{"compound": "Sr2Pt4GaAs3 (strontium platinum gallium arsenide)", "space_group": "P-4m2, tetragonal", "method": "r²SCAN", "electrons per atom (filled shells, As 4s)": 1.7, "band centre from the Fermi level (filled shells, As 4s) [eV]": -11.84, "electrons per atom (filled shells, As 4p)": 3.7, "band centre from the Fermi level (filled shells, As 4p) [eV]": -4.38}